DFT results

Al3AsP2 (space group No. 115) | PET-OMat-S+D3(BJ) (machine-learned potential) | bulk modulus K 83 GPa
N2STa3 (space group No. 194) | MACE-MPA-0 (machine-learned potential) | bulk modulus K 316 GPa